Simulation summary

According to GGA-PBEsol, In2O7Si2 (C2/m) (+2% (001) biaxial strain) (remark: doubtful) has a reciprocal of the direction-averaged inverse hole effective mass of 4.591 m_0.